| Compound | Space group | Case | Method | Result | experiment |
|---|---|---|---|---|---|
| U₂Ni₃Si | P6₃/mmc | - | DFT (r2SCAN) | density 12.77 g/cm³; energy above competing phases 2 meV/atom; cohesive energy 5.39 eV/atom; states at Fermi level 0.98 per eV per atom | - |
| cubic HfO₂ | Fm-3m | no spin | r2SCAN+U | density 10.80 g/cm³ | HfO2 (cubic, Fm-3m): density 10.43 g/cm³ |
| cubic spinel CdIn₂O₄ | - | - | DFT-PBE | density 6.67 g/cm³; energy above competing phases -34 meV/atom; cohesive energy 3.99 eV/atom | density 6.92 g/cm³ (spinel, powder) |
| TbMnWO6 | P21/c | - | r2SCAN+U | density 7.78 g/cm³; energy above competing phases 44 meV/atom | - |
| KMn2Sb2 | I4/mmm | - | DFT (r2SCAN) | density 4.83 g/cm³; cohesive energy 2.90 eV/atom; states at Fermi level 0.231 per eV per atom | - |
| CrTiTaO₆ | P4₂nm | - | DFT-PBE | density 6.37 g/cm³; energy above competing phases 14 meV/atom; cohesive energy 6.69 eV/atom | - |
| Cr₅B₃ | I4/mcm | - | DFT-PBE | density 6.61 g/cm³; energy above competing phases -10 meV/atom; cohesive energy 5.34 eV/atom; states at Fermi level 0.78 per eV per atom | - |
| KCu3S2 | C2/m | - | DFT-PBE | density 4.43 g/cm³; energy above competing phases 56 meV/atom; cohesive energy 3.40 eV/atom | density 4.46 g/cm³ (CsAg3S2 type, X-ray density, X-ray diffraction) |
| PbCrO₃ | Pnma | - | r2SCAN+U | density 8.86 g/cm³; energy above competing phases 111 meV/atom; states at Fermi level 0.19 per eV per atom | - |
| FeO(OH)·H₂O | P2₁ | - | r2SCAN+U+rVV10 | density 3.44 g/cm³; energy above competing phases 42 meV/atom | Fe(OH)3 (monoclinic): density 3.12 g/cm³ (298 K) |
| ScPt₂Sn₂ | P6₃/mmc | - | DFT (r2SCAN) | density 10.49 g/cm³; cohesive energy 5.23 eV/atom; states at Fermi level 0.532 per eV per atom | - |
| BaPtH₆ | R-3m | - | DFT-PBE | density 5.69 g/cm³; energy above competing phases -70 meV/atom; cohesive energy 3.02 eV/atom | - |
| chalcopyrite CuAlS₂ | I-42d | - | r2SCAN+rVV10 | density 3.53 g/cm³; energy above competing phases -66 meV/atom; cohesive energy 4.48 eV/atom | density 3.47 g/cm³ (chalcopyrite) |
| Mg₆MnO₈ | Fm-3m | - | DFT (r2SCAN) | density 3.73 g/cm³; energy above competing phases -13 meV/atom; cohesive energy 5.24 eV/atom | - |
| CaPt₆B₄ | P-3m1 | no spin | DFT (r2SCAN) | density 12.23 g/cm³; cohesive energy 5.99 eV/atom; states at Fermi level 0.28 per eV per atom | - |
| V₂SiO₇ | I-4 | - | DFT-PBE | density 1.34 g/cm³; energy above competing phases 46 meV/atom; cohesive energy 6.12 eV/atom | - |
| NaZnP | P4/nmm | - | DFT-PBE | density 3.46 g/cm³; energy above competing phases 21 meV/atom; cohesive energy 2.31 eV/atom | - |
| BaLaNiRuO₆ | R3 | - | DFT (r2SCAN) | density 7.07 g/cm³; cohesive energy 5.68 eV/atom | - |
| LiCa₂FeN₂ | P4₂/mnm | - | DFT (r2SCAN) | density 3.01 g/cm³; energy above competing phases 1 meV/atom; cohesive energy 4.09 eV/atom | - |
| KPO3 | Cmc21 | - | r2SCAN+rVV10 | density 2.50 g/cm³; energy above competing phases 20 meV/atom; cohesive energy 5.07 eV/atom | KPO3 (phase not stated): density 2.392 g/cm³ |
| Sc₂Fe₃Ge | P6₃/mmc | - | DFT (r2SCAN) | density 6.11 g/cm³; energy above competing phases 44 meV/atom; cohesive energy 4.71 eV/atom; states at Fermi level 0.18 per eV per atom | - |
| CmBO3 | P21/m | - | DFT (r2SCAN) | density 8.41 g/cm³; energy above competing phases 25 meV/atom; cohesive energy 6.86 eV/atom | - |
| Cs₄Ag₃Au | P4/mmm | - | DFT (r2SCAN) | density 5.16 g/cm³; energy above competing phases 80 meV/atom; cohesive energy 1.86 eV/atom; states at Fermi level 0.02 per eV per atom | - |
| CuHS | P2₁/m | - | DFT (r2SCAN) | density 3.17 g/cm³; cohesive energy 3.18 eV/atom | - |
| La₃PrFe₄O₁₂ | Pm | - | r2SCAN+U | density 6.63 g/cm³; energy above competing phases 0 meV/atom | - |
| B14Se2S3 | Cm | - | r2SCAN+rVV10 | density 2.94 g/cm³; cohesive energy 5.66 eV/atom | - |
| Na₂Nb₃O₆ | P-62m | - | DFT (r2SCAN) | density 5.28 g/cm³; cohesive energy 6.05 eV/atom; states at Fermi level 0.19 per eV per atom | - |
| LiSr₂NiH₆ | Fm-3m | - | DFT (r2SCAN) | density 3.88 g/cm³; energy above competing phases 36 meV/atom; cohesive energy 2.89 eV/atom; states at Fermi level 0.16 per eV per atom | - |
| LuPt | P6₃/mmc | - | DFT-PBE | density 13.53 g/cm³; energy above competing phases 55 meV/atom; cohesive energy 6.07 eV/atom; states at Fermi level 0.36 per eV per atom | - |
| Nb₄B₃C₂ | Cmcm | - | DFT (r2SCAN) | density 7.42 g/cm³; energy above competing phases -5 meV/atom; cohesive energy 7.38 eV/atom; states at Fermi level 0.18 per eV per atom | - |
| GeO2 | I4132 | - | DFT-PBE | density 1.79 g/cm³; energy above competing phases 115 meV/atom; cohesive energy 4.80 eV/atom | GeO2 (rutile, P42/mnm): cohesive energy 340.9 kcal/mol; GeO2 (α, tetragonal, P42/mnm): density 6.239 g/cm³ (293 K) |
| Na₃ICl₂ | C2/c | - | DFT-PBE | density 2.28 g/cm³; energy above competing phases 48 meV/atom; cohesive energy 2.85 eV/atom | - |